DFT results

According to r²SCAN+rVV10 with HSE06 band edges, a Zr₃GeO₈(101) [I4̄2m]/ZnO(112̄0) [P6₃mc] junction, coincidence cell 2 has a valence band lineup (film measured from the substrate) of -0.789 eV and a conduction band lineup (film measured from the substrate) of 2.41 eV. At the r²SCAN+rVV10 level, a film of TiAl₃(001) [I4/mmm] on PbS(100) [Fm3̄m] (remark: this method failed a lab check: work of separation) shows a work of separation (WoS) of 1.84 J/m^2. According to r²SCAN with HSE06 band edges, TiGe₂ on BeTe(001) (remark: this method failed a lab check: a barrier's change between two contacts on one III–V crystal; this method failed a lab check: a barrier's change between two nitrides or other such compounds on Si or Ge) has an Ec − EF at the interface of 1.79 eV and an EF − Ev at the interface of 0.622 eV. At the r²SCAN+rVV10 level, HfS2 on PbI2 shows an E_bind of 10.5 meV/Å², a van der Waals gap of 3.54 Å and an interface dipole energy of 0.0777 eV.